DFT results

Q: What does r2SCAN give for La4Ir3Ge (Pmm2, #25) (pressure: 3 GPa)?
A: The lattice constant a is 4.149 Å, the lattice constant b is 4.315 Å, the lattice constant c is 10.71 Å, the density is 10.44 g/cm³, the mean distance to the nearest neighbour is 2.823 Å and the shortest distance from Ge to its first shell of neighbours is 2.589 Å.

Task: estimate the PBEsol result for CePt2Zn3 (P6/mmm, #191).
Answer: lattice constant a 5.263 Å, lattice constant c 4.280 Å, density 11.75 g/cm³, mean distance to the nearest neighbour 2.694 Å, shortest distance from Zn to its first shell of neighbours 2.625 Å and longest distance from Zn to its first shell of neighbours 2.631 Å

Task: estimate the r2SCAN result for MgHf3N4 (I4/mmm, #139) (+1.5% [001] uniaxial strain).
Answer: lattice constant a 4.453 Å, lattice constant c 9.110 Å, density 11.32 g/cm³, mean distance to the nearest neighbour 2.226 Å, shortest distance from Mg to its first shell of neighbours 2.226 Å and longest distance from Mg to its first shell of neighbours 2.258 Å

Q: What does PBEsol give for MgLi2SiS4 (I-42m)?
A: The lattice constant a is 5.373 Å, the density is 2.048 g/cm³ and the mean distance to the nearest neighbour is 2.242 Å.

Task: estimate the PBEsol result for Zr3Co3Zn2Hg (Amm2) (-3% biaxial strain in the (001) plane).
Answer: lattice constant a 6.440 Å, lattice constant b 11.62 Å, lattice constant c 7.301 Å, density 9.501 g/cm³, mean distance to the nearest neighbour 2.521 Å and shortest distance from Zr to its first shell of neighbours 2.580 Å

Q: What does PBEsol give for PtCo2PdNi4 (Pmmm) (-1% uniaxial strain along [100])?
A: The lattice constant a is 3.551 Å, the lattice constant b is 3.624 Å, the lattice constant c is 7.203 Å, the density is 11.72 g/cm³, the mean distance to the nearest neighbour is 2.527 Å and the shortest distance from Ni to its first shell of neighbours is 2.524 Å.

Q: What does r2SCAN give for Cd2Hg2Se3Te (P3m1)?
A: The lattice constant a is 4.433 Å, the lattice constant c is 14.50 Å, the density is 6.667 g/cm³ and the mean distance to the nearest neighbour is 2.689 Å.

Task: estimate the r2SCAN result for TaNb3Pt4Si4 (Pm, #6).
Answer: lattice constant a 6.458 Å, lattice constant b 3.816 Å, lattice constant c 7.387 Å, density 12.34 g/cm³, mean distance to the nearest neighbour 2.482 Å and β of the conventional cell 90.03 °

Q: What does r2SCAN give for Sc4ZrFe5 (P4/mmm) (at 4 GPa) (remark: doubtful: the run may have ended in a false, metastable or unconverged electronic or spin state)?
A: The lattice constant a is 3.205 Å, the lattice constant c is 15.14 Å, the density is 5.874 g/cm³, the mean distance to the nearest neighbour is 2.696 Å, the shortest distance from Sc to its first shell of neighbours is 2.655 Å and the longest distance from Sc to its first shell of neighbours is 2.812 Å.

Task: estimate the r2SCAN result for Zr8In4Al3Ga (I4/mmm, #139).
Answer: lattice constant a 6.147 Å, lattice constant c 17.37 Å, density 6.781 g/cm³ and mean distance to the nearest neighbour 2.979 Å

Q: What does r2SCAN give for MgPd4Ag4 (I4/mmm, #139) ((110) in-plane biaxial strain of +1.5%)?
A: The lattice constant a is 8.381 Å, the lattice constant c is 4.152 Å, the density is 10.04 g/cm³, the mean distance to the nearest neighbour is 2.785 Å, the shortest distance from Ag to its first shell of neighbours is 2.784 Å and the longest distance from Ag to its first shell of neighbours is 2.901 Å.

Q: What does HSE06 give for Hg2Mg3SSe4 (R3m) (+1.6% uniaxial strain along [0001])?
A: The lattice constant a is 4.223 Å, the lattice constant c is 52.49 Å, the density is 5.052 g/cm³, the mean distance to the nearest neighbour is 2.574 Å, the shortest distance from S to its first shell of neighbours is 2.462 Å and the longest distance from S to its first shell of neighbours is 2.586 Å.